DFT results

(0001) face of beta-Si₃N₄ carrying 6.0 NH₂ sites and 6.0 NH sites per nm², band of the bend of NH bonded to two Si (the 2nd highest in wavenumber of 3 such; one mode per cell) at the reacting site after the step N-H* + SiMe3Cl → N-SiMe2Cl* + CH4, cell covering 1.5 square nanometres
functional: rev-vdW-DF2
remark: such values missed their lab check in r2SCAN+rVV10; the product may have lower forms
harmonic wavenumber: 1192 1/cm

α-cristobalite SiO2(101) with 4.9 single silanols per nm², gain peak (mostly the umbrella of CH3 bonded to C) in the infrared difference spectrum (after less before, reacting groups only, field normal to the surface, 20 cm-1 line width) of the step O-H* + Hf(MeCp)2Me(OMe) → O-Hf(MeCp)2(OMe)* + CH4, 1.6 nm² cell
functional: r2SCAN+rVV10
remark: such values missed their lab check in r2SCAN+rVV10; the product may have lower forms
harmonic wavenumber: 1402 1/cm

clean Si(001)-(2×1) surface, band of the twist of BH2 bonded to two Ge (one mode per cell) at the reacting site after the step BH3(g) → BH2* + H* (at the two atoms of one dimer (bare Ge and bare Ge)), cell covering 2.4 square nanometres
functional: rev-vdW-DF2
remark: the product may have lower forms
harmonic wavenumber: 636 1/cm

monoclinic HfO2 (P21/c), Si on Hf's site next to interstitial O, charge -2, at a 3-fold site of O, C1 symmetry, local vibrational mode: the 2nd highest of 3
functional: PBEsol at r2SCAN's lattice
remark: its lab check passed, but had no case like this
harmonic wavenumber: 871 1/cm